Calculated properties

[B3LYP-D4/C-PCM with 12 explicit outer waters] aqueous [BaF(OH)(H2O)6] complex, square antiprismatic, singlet: Ba–F bond length (avg.) = 2.704 Å, average Ba–OH bond length = 2.637 Å, Ba–water bond distance (avg.) = 2.934 Å, total number of HBs donated to the outer solvating waters = 11, number of H-bonds accepted by the solute from the outer waters = 8
[HSE06 (partly with r2SCAN force constants) + T-matrix and Boltzmann transport] InAs, Hf-on-In substitution (Hf_{In}), charge +1, no free-carrier scattering (remark: the same calculation in r2SCAN missed its lab check on dopants that give free carriers; the defect's scattering is probably a little low): κ_L at 300 K with 1 × 10¹⁷ defects/cm³ = 27.2 W/mK, phonon thermal conductivity at 300 K and a defect density of 1 × 10¹⁸ cm⁻³ = 27.0 W/mK, phonon thermal conductivity at 300 K and a defect density of 1 × 10¹⁹ cm⁻³ = 25.3 W/mK, κ_L at 300 K with 1 × 10²⁰ defects/cm³ = 17.5 W/mK, κ_L at 300 K with 1 × 10²¹ defects/cm³ = 7.82 W/mK
[r2SCAN ΔSCF] amorphous Ga-Zn-O with Ga:Zn = 5:1, O atom (neighbours Ga at 1.93 Å (which has 5 O), Ga at 1.93 Å (4 O), Ga at 2.00 Å (5 O); 2.69 Å from the defect) at an O vacancy holding one H (charge +1; as H on metal; the missing O was bonded to 3 Ga; nearest metals Ga at 1.8 Å, Ga at 2.2 Å, Ga at 2.4 Å, Ga at 3.3 Å and Ga at 3.5 Å) (remark: not checked against measurements; a learned potential made the glass; without the cell's charged background, about 0.2 eV higher per unit of positive charge): O 1s binding energy relative to the average for oxygen in the defect-free film = 0.25 eV
[r2SCAN + Boltzmann transport with a constant mean free path] hexagonal HfRe2 (space group P63/mmc, No. 194), r2SCAN structure (remark: not checked against measurements): three-axis average of the transverse orbital MR at a field-mean free path product of 100 T nm = 0.93 %, three-axis average of the transverse orbital MR at a field-mean free path product of 1000 T nm = 31 %, orbital LMR at B × MFP = 100 T nm (mean of three axes) = 0.29 %, orbital LMR at B × MFP = 1000 T nm (mean of three axes) = 6.0 %
[rev-vdW-DF2] the reaction NH3* + O* → NH2* + OH* on Al-terminated RuAl(100) (remark: this method missed its lab check; a lower minimum lies just before the saddle; the top lies below the separated reactants or products): activation energy relative to the separately adsorbed reactants = -0.23 eV
[r2SCAN+rVV10] CH2F2 on p(2×2)-O/Ru(0001), 0.25 ML O in hcp hollows, coverage 0.99 per nm², intact: shortest bond from adsorbate F to surface Ru = 2.38 Å, largest adsorption-induced change in C-F bond length = 0.046 Å, largest adsorption-induced change in C-H bond length = -0.001 Å
[ωB97X-D3(BJ)] gaseous TiCl2(NH2)2, name: diamidodichlorotitanium: Ti(center)–Cl(ligand) distance = 2.209 Å, Ti(center)–N(ligand) distance = 1.854 Å, bond angle ∠(Cl–Ti–Cl) = 112 °, narrowest Cl–Ti–N angle = 109 °, ∠(Cl–Ti–N)_max = 110 °, bond angle ∠(N–Ti–N) = 106 °
[r2SCAN molecular dynamics] bare Cu(111), one impact of a neutral 15 eV Ar atom, incident along the normal, on a line that passes 0.71 Å from Cu at the top and 1.90 Å from Cu at the top, slab at 0 K, depths below the host's highest atom, negative above it (remark: one trajectory, not a mean): distance from the projectile to the nearest atom at 1.3 fs = 4.01 Å, distance from the projectile to the nearest atom at 8.9 fs = 3.37 Å, distance from the projectile to the nearest atom at 16.6 fs = 2.74 Å, distance from the projectile to the nearest atom at 24.4 fs = 2.12 Å, distance from the projectile to the nearest atom at 33.1 fs = 1.60 Å, distance from the projectile to the nearest atom at 35.2 fs = 1.56 Å